Calculations on the C-P pair (interstitial C and P on Ru's site) in Ru in P63/mmc (96-site supercell, 1.71 Å apart, sharing no host neighbours, C beside 3 Ru) with DFT (r2SCAN) yield an offset Δr(P) from the lattice site of 0.62 angstrom.